[DFT (r2SCAN)] near-interfacial V_O defect containing 2 added F atoms, a-HfO2 on a-InGa3Zn2O8, distance from interface 1 into the amorphous InGa3Zn2O8: 1.4 Å (remark: one site in one model; includes a wider rearrangement of the stack; a lower state of another sort isn't counted; a lower structure may be missing; not checked against measurements): interstitial-F binding energy (positive if bound) relative to 2 separate F_i 5.4 Å into amorphous InGa3Zn2O8, Fermi energy at the a-InGa3Zn2O8 VBM = 1.10 eV